DFT results

Compound	Space group	Case	Method	Remark	Result	observed
GeMn₂Ni₅	Pbam, orthorhombic	neutral Ni antisite on the Ge site (NiGe), 32-atom supercell, referenced to the pure elements	r²SCAN	-	E_form 0.62 eV	-
Al₂IrLa	Cmcm, orthorhombic	-	PBEsol	-	formation energy per atom -0.78 eV per atom	-
YHfGe	P4/nmm	-	PBEsol	-	near-Fermi-level density of states (DOS, window half-width ≈ 0.4 eV) 0.804 states/eV per atom	-
monoclinic wolframite-type CuWO4	P2/c	(001) surface, 10.0 Å film	HSE06	not the ground state	EA 5.70 eV	-
(1 0 0) Ba₂CuN₂ surface	I4/mmm, tetragonal	6.0-Å-thick slab	TASK	-	calculated energy gap 0.00 eV	-
(112̄0) HgSeTe₄Zn₄ surface	R3m, rhombohedral	6.4-Å-thick slab	PET-OMat-S+D3(BJ) (machine-learned potential)	-	surface energy per unit area 0.39 J/m^2	-
Cu2O	Cmcm	(100) surface, 11.0 Å film	HSE06	-	calculated energy gap 2.26 eV	bulk Cu2O (cuprite, Pn-3m): band gap = 2.2 eV
ScHf3Zn8	P3m1	neutral C interstitial, 36-atom cell, from the pure elements	PBEsol	-	E_form 1.08 eV	-
LaAuAs	P63/mmc	(11-20) surface, 8.8 Å film	vdW-DF	-	workfunction 3.55 eV	-
(0 0 1) AlSe₂Y₃ surface	Immm, orthorhombic	19.0-Å-thick slab	r²SCAN	-	near-Fermi-level density of states (DOS, window half-width ≈ 0.2 eV) 0.233 states/eV per atom	-
(1 1 0) IrW surface	P4/mmm, tetragonal	11.7-Å-thick slab	r²SCAN+SOC	-	near-Fermi-level density of states (DOS, window half-width ≈ 0.2 eV) 0.657 states/eV per atom	-
Al₂As₅B₄P	Cm, monoclinic	Si at the As position (SiAs) (site 3 of 5), site fraction 1/15	HSE06	-	calculated maximum gap around the Fermi energy 0.897 eV; calculated HOMO-LUMO energy gap ΔE_HL 0.000 eV	-
InGa3Al2P6	Pmm2	-	PBEsol	-	formation energy per atom -0.42 eV per atom	-
Pd₃Sc₂Zr	P4/mmm, tetragonal	neutral B interstitial defect (Bᵢ), periodic cell with 24 atoms	r²SCAN	-	near-Fermi-level density of states (DOS, window half-width ≈ 0.4 eV) 0.647 states/eV per atom	-
Pt₃RuSi₄Zr₂	P4̄m2, tetragonal	Nb at the Zr position (NbZr), site fraction 1/8	HSE06	-	near-Fermi-level density of states (DOS, window half-width ≈ 0.4 eV) 0.226 states/eV per atom	-
Pd₅Ti₂	P1̄, triclinic	neutral Ti vacancy (VTi), 28-atom host supercell, Pd-rich regime	PBEsol	-	E_form 0.90 eV	-
(1 0 0) F₂O₂Rb surface	C2/m, monoclinic	13.3-Å-thick slab	LDA	doubtful: it includes the strain energy of another functional's geometry	surface energy per unit area -0.05 J/m^2	-
(1 1 0) RuTa₅ surface	P4/mmm, tetragonal	6.8-Å-thick slab	rev-vdW-DF2	-	near-Fermi-level density of states (DOS, window half-width ≈ 0.2 eV) 1.300 states/eV per atom	-
LiNbO2	P63/mmc	Cd substituting for Nb, 1 in 8	r²SCAN	-	lattice parameter a 2.937 Å; c lattice constant 10.40 Å; avg. dopant–NN distance (6 neighbors) 2.241 Å; change in average atomic volume 2.045 %	-
Bi2SO6	C2/c	(001) surface, 11.7 Å film	HSE06	-	ionisation energy 6.70 eV	-
(0 1 0) Pd₅Se surface	C2/m, monoclinic	6.5-Å-thick slab	r²SCAN	-	calculated energy gap 0.00 eV	-
(112̄0) LaO₆SbZr surface	P312, trigonal	8.1-Å-thick slab	r²SCAN+D3(BJ)-ATM	-	calculated energy gap 3.15 eV	-
AuCuGe₂La	I4̄m2, tetragonal	neutral La self-interstitial (Laᵢ), 25-atom supercell, referenced to the pure elements	PET-OMAD-S (machine-learned potential)	-	E_form 2.30 eV	-
TaMnPt2	I4/mmm	-	PBEsol	-	volume per atom 14.7 Å3/atom	-